First-principles data

Compound	Space group	System	Method	Remark	Surface energy γ [J/m^2]
cubic Na₃PSe₄ (411) surface	-	-	r2SCAN+rVV10	may be polar	0.51
Sc₂IrIn₈ (101) surface	No. 123	-	DFT (r2SCAN)	-	0.84
Ti₃ZnN (310) surface	No. 221	-	DFT (r2SCAN)	-	2.42
NaCuSe2	Cccm	(010) surface	DFT (r2SCAN)	-	0.23
(HI)(I₂)	No. 2	(110) facet	r2SCAN+rVV10	perhaps lowered by a distortion	0.17
MnAl₆ (100) surface	No. 63	-	DFT (r2SCAN)	-	1.29
HfTiZnN (001) surface	No. 63	-	DFT (r2SCAN)	-	1.67
chalcopyrite-type ZnSnP₂ (211) surface	-	-	DFT (r2SCAN)	-	0.85
ordered InAs₀.₅P₀.₅ (112) surface	No. 115	-	DFT (r2SCAN)	-	0.64
NdCo₂Ga₅ (010) surface	No. 71	ISPIN = 1	DFT (r2SCAN)	-	1.32
ScMn₂B₂ (103) surface	No. 139	-	DFT (r2SCAN)	-	2.28
Li6MgGa2	R-3m	(11-20) surface	DFT (r2SCAN)	-	0.63